DFT results

amorphous InGaZnO4, In atom (neighbours O at 2.06, 2.11, 2.12, 2.22 and 2.51 Å; nearest metal Ga at 2.94 Å; 5.33 Å from the defect) at an O vacancy (charge +1; the missing O was bonded to 1 In, 1 Ga and 2 Zn; nearest metals Ga at 1.9 Å, Zn at 2.0 Å, In at 2.5 Å, Zn at 2.6 Å and Zn at 3.3 Å)
functional: LAK on r2SCAN geometries
remark: a learned potential made the glass; it may ionize in a larger cell; this form is never the stable one in HSE06
net s spin on the atom (in its PAW sphere): 0.005 electrons
net p spin on the atom (in its PAW sphere): 0.001 electrons
net d spin on the atom (in its PAW sphere): 0.000 electrons